## orthorhombic ordered Mg0.5Zn0.5O (Pmn21, no. 31), +1.6% biaxial strain in the (001) plane, other dimensions held
r2SCAN+D4 results
E_strain: -3.639 meV per atom
average in-plane normal stress (+ tensile, − compressive): 4.790 GPa

## rhombohedral Ag2TlBiCl6 (R3, no. 146), +3% biaxial strain in the (0001) plane, other dimensions held
r²SCAN results
E_strain: 8.974 meV per atom
average in-plane normal stress (+ tensile, − compressive): 1.564 GPa

## triclinic Cd2Zn4SeS5 (P1, no. 1), +3% uniaxial strain along [001], other dimensions held
r²SCAN results
E_strain: 6.853 meV per atom
uniaxial tensile stress (negative in compression): 3.288 GPa

## orthorhombic ordered PbSbO2Br0.5Cl0.5 (Amm2, no. 38), -0.8% uniaxial strain along [001]
GGA-PBEsol results
E_strain: 0.170 meV per atom
uniaxial tensile stress (negative in compression): -0.360 GPa